Calculated properties

r2SCAN molecular dynamics gives the recoil ejection of Cl from the surface of initially clean Cu(110) with 8.4 Cl atoms added per nm² (Cl knocked outward at 0° to the surface normal, starting 0.41 Å below the highest atom, 3 Cl-Cu bonds to the substrate, 0.72 nm² supercell at 0 K) (remark: not checked against measurements) an estimated kinetic energy remaining in the outward motion of Cl once free of the surface, given a recoil of 3.584 eV of 0.13 eV and an estimated kinetic energy remaining in the outward motion of Cl once free of the surface, given a recoil of 4.734 eV of 1.37 eV.